DFT results

DFT (r2SCAN) gives hexagonal Hf3NiIr2Al3 (P-62m, No. 189) a minimum Ni–Al interatomic distance of 2.45 Å and a minimum Hf–Ir interatomic distance of 2.75 Å. DFT (r2SCAN) predicts that LaPd3P (Aea2) has a minimum Pd–P interatomic distance of 2.36 Å, a minimum La–Pd interatomic distance of 3.03 Å and a minimum La–P interatomic distance of 3.07 Å.